Calculated properties

With DFT-LDA, we obtain for Ir2CoNiGe8 (I4/mmm, no. 139) (remark: doubtful: it includes the strain energy of another functional's geometry) an energy of mixing ΔE_mix (reference states: IrCoGe4 and IrNiGe4, both in space group P4/mmm) of -5.317 meV/atom.